At the transition-state theory with Eckart tunneling on PBE0-D3(BJ)//ωB97X-D3(BJ) level, the gas-phase ligand exchange WO2(CH3)Cl + Al(CH3)3 → WO2(CH3)2 + Al(CH3)2Cl (remark: not checked against measurements; overstated, as the saddle lies below the reactants; the pair may be trapped as a complex) shows a log10 of the rate constant in cm³ molecule⁻¹ s⁻¹ (100 °C, high-pressure limit) of -9.8, a log10 of the rate constant in cm³ molecule⁻¹ s⁻¹ (200 °C, high-pressure limit) of -10.9, a log10 of the rate constant in cm³ molecule⁻¹ s⁻¹ (300 °C, high-pressure limit) of -11.8 and a log10 of the rate constant in cm³ molecule⁻¹ s⁻¹ (400 °C, high-pressure limit) of -12.3. At the DLPNO-CCSD(T)/CBS//B3LYP-D4 plus ωB97M-V/SMD solvation level, the cleavage of the Si–N bond of the silicon nitride cluster model Si(NH2)2F-NHSiH3 by HCl in aqueous solution (3 further explicit waters, etchant at 1 mol/L, its parts already together, an alternative to the lowest path found, associative path) (remark: this method missed its lab check; ωB97M-V's Si-N barriers are far below those from measured etch rates) shows a Gibbs energy barrier at 25 °C (largest rise from the reactants or any minimum reached first) of 77.3 kJ/mol. According to ωB97M-V//ωB97X-D3(BJ), the gas-phase dissociation TeH(NiPr2)⁺ → TeH⁺ + NiPr2 (remark: not checked against measurements; the ion is at best metastable) has a dissociation energy at 0 K of 3.50 eV. At the DD-r²SCAN level, a chlorine atom occupying an oxygen lattice site next to a germanium atom occupying a zirconium lattice site (Cl_O–Ge_Zr) in m-zirconium(IV) oxide (in its lowest form at each charge) (remark: not checked against measurements) shows a transition level above valence band (+1/-1) of 4.39 eV, a pressure coefficient of the transition level's height above the valence band (+1/-1) of 8 meV/GPa and a pressure coefficient of the transition level's depth below the conduction band (+1/-1) of -6 meV/GPa.